formula; system; method; remark; ¹⁷⁷Hf isotropic hyperfine parameter a_iso [MHz]; ¹⁷⁷Hf anisotropic hyperfine parameter b (A∥ = a + 2b) [MHz]
m-hafnium oxide; (Mg(Hf)–S(O)) defect complex, charge -1, spin 1/2, on the O site with 3 Hf at a mean 2.08 Å, about C1 symmetry, nucleus: Hf with 7 O at 2.05 to 2.27 Å and 1 S at 2.88 Å, 2.88 Å from the atom with the most spin; r2SCAN on HSE06 geometries; "this charge is never the stable one; the isotropic part lacks core polarization"; -12.2; 0.29